DFT results

Calculations on W2MoC3 (Cm) with PBEsol yield a K_0 of 397 GPa. Calculations on ZrIr2Ga (I4/mmm) with HSE06 yield a formation energy per atom of -0.96 eV/atom.